compound & space group & case & method & remark & substitution energy E$_{sub}$ [eV] \\
\hline
V$_5$Se$_4$ & I4/m & Li on the vanadium site (12-fold site), 1 in 15 & HSE06 & - & 1.26 \\
CuC$_4$NH$_3$I & P$\bar{1}$ & Au on the Cu site, 1 in 4 & rev-vdW-DF2 & - & 0.77 \\
Hf$_2$IrNi$_3$Si$_4$ & P$\bar{4}$m2 & Co on the Ni site (8-fold site), 1 in 12 & HSE06 & - & 0.20 \\
Ca2Ag4ZnGa3 & C222 & In substituting for Ga (4-fold site), 1 in 9 & MACE-MPA-0 (machine-learned potential) & - & 0.05 \\
GeSbTe$_3$ & - & P on the Sb site in a sheet, 1 in 8 & MACE-MPA-0 (machine-learned potential) & - & 0.88 \\
ScSbSe$_3$ & - & Cd on the Sb site in a sheet, 1 in 4 & r2SCAN & - & -0.13 \\
ordered Pt$_3$Ge$_{1.5}$Si$_{0.5}$ & C2/m & Au on the Pt site (next to 3 Ge, 5 Pt and 2 Si), 1 in 18 & LDA & doubtful: it includes the strain energy of another functional's geometry & 0.89 \\
Ga$_5$AlAs$_3$Sb$_3$ & Cm & Te on the As site (site 3 of 3), 1 in 9 & PBEsol+D3 & doubtful: it includes the strain energy of another functional's geometry & 0.73 \\